## SiO2(101) (α-cristobalite, 4.9 single silanols/nm²), band of the Si-O stretch of OH bonded to Si (mixed with the motion of the slab's own bonds; bend of OH bonded to Si; the lower in wavenumber of 2 such; one mode per cell) at the reacting site after the step O-HfI3* + H2S → O-HfI2(SH)* + HI (earlier: HfI4 binds at O-H and loses I as HI), 1.6 nm² surface cell
GGA-PBEsol results
remark: not checked against measurements; the product may have lower forms
infrared intensity (per cell, field normal to the surface): 42 km/mol

## Si-O bond-breaking step in wet etching of low-k SiCOH (modeled by the Si(CH3)2(OH)-OSiH3 cluster) by aqueous H2PO4⁻, explicit solvation by 3 further H2O, 1 mol dm⁻³ etchant, by an associative mechanism
r2SCAN-D4/SMD//B3LYP-D4 results
remark: this method missed its lab check; in ωB97M-V/SMD it lies below a neighboring minimum, so is no barrier from that side
Gibbs energy of the first transition state relative to the separated reactants (Si-O forms and H transfer, 25 °C): 83.3 kJ/mol

## Ge(100)-(2×1), with one OH and one H on each dimer, and every OH on the same side of the row, surface O atom (bonded to H and Ge, and to Hf of the adsorbate; 0.1 Å above the adsorbate-free surface's top heavy atom) beside reacted HfCl4 (split into Cl3HHfO (with OH from the slab, on O) and Cl (on Ge)), coverage 0.78 per nm²
r2SCAN ΔSCF on r2SCAN+rVV10 geometries results
remark: its lab check passed, but had no case like this; other products may be lower
core-level O 1s binding energy (from the vacuum level of the adsorbate-free surface, calibrated to one measured line): 537.05 eV

## in-layer H interstitial in free-standing GaS monolayer
dielectric-dependent range-separated hybrid r2SCAN results
most stable charge with Fermi level in mid gap: 1 e
highest stable charge: 1 e
lowest stable charge: -1 e

## Ca and Sn co-doped wurtzite AlN (16.7% and 16.7% of cation sites, respectively), unstressed, one Al32Ca8Sn8N48 SQS, uniform polarity inversion across the flat-layer hexagonal state
GGA-PBEsol results
remark: the same calculation in r2SCAN+rVV10 missed its lab check; real films switch at far lower fields
intrinsic coercive field from the path's steepest slope (forward): 25.6 MV/cm
intrinsic coercive field from the path's steepest slope (backward): 23.7 MV/cm

## Ga-Zn-O in the amorphous phase (Ga:Zn at. ratio 5:1), O atom (neighbours Ga at 1.82 Å (which has 4 O), Ga at 1.85 Å (4 O), Ga at 1.95 Å (5 O)), melt-quench model no. 1, without defects, 1 eV smearing, energy calibration from the experimental ZnO peak position
r2SCAN with half a core hole results
remark: not checked against measurements; a learned potential made the glass
peak cross-section of the O K-edge absorption (1st of 3 peaks): 1.23 Mb
peak cross-section of the O K-edge absorption (2nd of 3 peaks): 1.10 Mb
peak cross-section of the O K-edge absorption (3rd of 3 peaks): 0.93 Mb

## amorphous Ga-Zn oxide (Ga:Zn = 1:1), Zn atom (neighbours O at 1.90, 1.98 and 2.03 Å; H at 1.67 Å; nearest metal Ga at 2.98 Å; 1.67 Å from the defect) at an O vacancy holding one H (charge 0; as H on metal; the missing O was bonded to 1 Ga and 3 Zn; nearest metals Zn at 1.8 Å, Zn at 1.9 Å, Ga at 1.9 Å, Ga at 2.9 Å and Zn at 3.0 Å)
HSE06 on r2SCAN geometries results
remark: a learned potential made the glass; it may ionize in a larger cell; this form is never the stable one in HSE06
net s spin on the atom (in its PAW sphere): 0.002 electrons
net p spin on the atom (in its PAW sphere): 0.008 electrons
net d spin on the atom (in its PAW sphere): 0.010 electrons

## interstitial H atom near the interface of Al2SiO5 with GaN(0001), 3.9 Å into the GaN from interface 1, the Ga face, (0001), of GaN against Al2SiO5, bonded to 1 N at charge +1, bonded to 3 Ga at charge -1, Fermi level at the VBM of GaN, against H2 molecules
r²SCAN results
remark: one site in one model; the H stays a proton, with its electrons on the stack's own atoms; not checked against measurements
formation energy (charge 0): 2.68 eV

## polar Pca2₁ phase of ZrO2 with 6.25 cat.% V and N on 3.12% of anion sites, mechanically free, single Zr30V2O62N2 SQS, monodomain, long axis as 1, polarization as 3, sign of P taken from the fluorite reference
LDA results
remark: not checked against measurements
elastic constant C11: 304 GPa
elastic constant C22: 350 GPa
elastic constant C33: 347 GPa
elastic constant C23: 105 GPa
elastic constant C13: 82 GPa
elastic constant C12: 107 GPa

## In-Zn-O in the amorphous phase (In:Zn at. ratio 5:1), O atom (bonded to 3 In and 1 Zn; 3.04 Å from the defect) at an O vacancy (charge 0; the missing O was bonded to 1 In and 2 Zn; nearest metals Zn at 1.6 Å, Zn at 1.6 Å, In at 1.8 Å, In at 3.1 Å and In at 3.6 Å)
HSE06 on r2SCAN geometries results
remark: such values missed their lab check; a learned potential made the glass
quadrupole coupling C_Q of ¹⁷O: -2.69 MHz

## (855) cubic W surface [Im-3m, no. 229], vicinal to (211), no surface reconstruction
GGA-PBEsol results
remark: not checked against measurements
work function: 4.30 eV
lab value: W (Im-3m): work function = 4.53 eV (clean surface)

## amorphous In2O3, O atom (bonded to 3 In; 3.32 Å from the defect) at an O vacancy with one H 3.3 Å away (charge -1; as H on metal; the missing O was bonded to 3 In; the metals nearest to the vacant site are In at 1.4 Å, In at 1.9 Å, In at 2.3 Å, In at 3.1 Å and In at 3.8 Å)
LAK on r2SCAN geometries results
remark: such values missed their lab check; a learned potential made the glass; metals trap two of the electrons, and in HSE06 such forms are almost never as stable as charge +1
quadrupole coupling C_Q of ¹⁷O: 3.73 MHz

## pristine (001) facet of m-HfO2, Hf atom (bonded to 3 N and 5 C, and to 2 O of the surface) of intact adsorbed HfCp(NMe2)3, adsorbed at an areal density of 0.95/nm²
r2SCAN ΔSCF on r2SCAN+rVV10 geometries results
remark: not checked against measurements; the surface is metastable, as it has a lower form; partly dissociated, with a bond stretched by over 18%; a bond of the surface opens; less sure for a transition metal in a compound
core-level Hf 4f7/2 binding-energy shift (relative to Hf bonded to 3 N and 5 C in gaseous HfCp(NMe2)3): 0.91 eV
initial-state part of the Hf 4f7/2 shift (relative to Hf bonded to 3 N and 5 C in gaseous HfCp(NMe2)3): 1.93 eV
final-state (screening) part of the Hf 4f7/2 shift (relative to Hf bonded to 3 N and 5 C in gaseous HfCp(NMe2)3): -1.02 eV

## N/Nb(110) with 9.8 N atoms nm⁻² adsorbed on the originally clean surface, 0.92 nm² supercell
r2SCAN+rVV10 results
remark: a rebuilt layer, which a real surface needn't reach; from a provisional projection
mean ICOHP of the intact back bonds to Nb before the modification (lifted surface Nb bonded to 2 N of the added atoms): -2.14 eV
mean ICOHP of the intact back bonds to Nb after the modification (lifted surface Nb bonded to 2 N of the added atoms): -1.41 eV

## amorphous indium gallium zinc oxide with an atomic ratio of In:Ga:Zn = 5:1:6, Zn atom (bonded to 4 O at 1.95 to 2.01 Å), melt-quench model no. 5, without defects
r²SCAN results
remark: such values missed their lab check; a learned potential made the glass
quadrupole coupling C_Q of ⁶⁷Zn: 11.2 MHz
field-gradient asymmetry η: 0.60

## In-Zn-O in the amorphous phase (In:Zn at. ratio 1:2), H atom (of a hydroxyl; nearest O at 0.976 and 1.90 Å; its O has Zn at 1.97 Å (which has 4 O), Zn at 2.19 Å (5 O)) at interstitial H (charge -1; as a hydroxyl; nearest metals Zn at 2.4 Å, Zn at 2.5 Å, Zn at 2.5 Å, Zn at 2.5 Å and In at 3.1 Å)
LAK on r2SCAN geometries results
remark: such values missed their lab check, which had only other elements; a learned potential made the glass; it may ionize in a larger cell; metals trap two of the electrons, and in HSE06 such forms are almost never as stable as charge +1; includes a lasting rearrangement of the glass
quadrupole coupling C_Q of ²H: 0.259 MHz
field-gradient asymmetry η: 0.07

## Zn-doped InSb (F-43m, 9.0×10²⁰ cm⁻³, 6.25% of In sites substituted), periodically arranged neutral impurities, cell dimensions from r2SCAN+rVV10 for the undoped crystal, no spin-orbit interaction
TASK on r2SCAN geometries results
remark: not checked against measurements
shift of the valence band edge on doping (aligned at the host's cores): 0.086 eV
spectral weight kept by the valence band edge: 99 %
share of the valence band edge on Zn: 1.6 %
shift of the conduction band edge on doping (aligned at the host's cores): 0.096 eV
spectral weight kept by the conduction band edge: 99 %
share of the conduction band edge on Zn: 2.7 %

## the reaction SiH2I2* → SiH2I* + I* on Si-terminated NiSi2(111) precovered with 1.7 PF3 per nm², 1.15 nm² cell
harmonic transition-state theory on r2SCAN+rVV10//rev-vdW-DF2 results
remark: the same calculation in rev-vdW-DF2 missed its lab check on clean surfaces' barriers; an adsorbed state may be short-lived; only an estimate, as no saddle converged
log10 of the forward rate constant in s⁻¹ (200 °C): 10.6
log10 of the forward rate constant in s⁻¹ (300 °C): 11.0
log10 of the forward rate constant in s⁻¹ (400 °C): 11.2
log10 of the backward rate constant in s⁻¹ (300 °C, per site at unit coverages): -1.4

## cubic Y2O3, Ca substituting for Y paired with Si substituting for Y, charge 0, on the Y site with 6 O at 2.25 to 2.33 Å, atom: O with 1 Si at 1.67 Å, 2 Y at 2.53 to 2.55 Å and 1 Ca at 2.78 Å, 1.7 Å from the defect
HSE06 ΔSCF on r2SCAN geometries results
remark: such values missed their lab check
core-level O 1s binding-energy shift (relative to the perfect crystal): 0.74 eV

## amorphous In-Ga-Zn oxide (In:Ga:Zn = 1:4:1), Zn atom (bonded to 4 O at 1.90 to 2.19 Å), defect-free, quenched sample 7
HSE06 on r2SCAN geometries results
remark: such values missed their lab check; a learned potential made the glass
quadrupole coupling C_Q of ⁶⁷Zn: 37.9 MHz

## scission of surface-bound RhCl(CO)2 into surface-bound RhCl(CO) and CO on Rh(100)
optB88-vdW//rev-vdW-DF2 results
remark: this method puts whole depositions too far uphill
reaction energy (each species adsorbed separately): -0.35 eV

## otherwise H-covered diamond(110), reaction NH2* → NH* + H* (decomposition of an adsorbed fragment; the group's H moves to a surface C atom that is bonded to its site) at two bonded surface atoms (C-NH2 and bare C), 1.07 nm² cell
HSE06-D3(BJ)//r2SCAN+rVV10 with a ωB97M-V cluster correction results
remark: r2SCAN+rVV10 missed its lab check on barriers
activation barrier: 1.84 eV
reverse barrier: 1.87 eV

## aqueous conversion of [Ce(C2H6O7P2)(OH)(H2O)5]⁺ (dodecahedral, singlet, ligand bound by 2 phosphoryl O, protonated at alcohol O and phosphoryl O ×2) to [Ce(C2H5O7P2)(H2O)7]⁺ (tricapped trigonal prismatic, singlet, ligand bound by 2 phosphoryl O, protonated at alcohol O and phosphoryl O), balanced by liquid water; ligand, in any protonation state: 1-hydroxyethane-1,1-diphosphonate
PBE0-D3(BJ)/SMD//B3LYP-D4 with no outer waters results
remark: not checked against measurements
standard Gibbs energy change at 25 °C: 21.8 kJ/mol

## clean Ta(110), surface Ta atom (bonded to 2 H and 10 Ta, and to Si of the adsorbate; 0.1 Å above the adsorbate-free surface's top heavy atom) beside reacted SiH4 (split into SiH (on Ta) and 3 × H (on Ta)), adsorbed at an areal density of 0.81/nm²
PBEsol ΔSCF on r2SCAN+rVV10 geometries results
remark: its lab check passed, but had no case like this; other products may be lower
core-level Ta 4f7/2 binding energy (from the Fermi level, calibrated to one measured line): 22.28 eV
core-level Ta 4f7/2 binding-energy shift (relative to the substrate's own line): 0.71 eV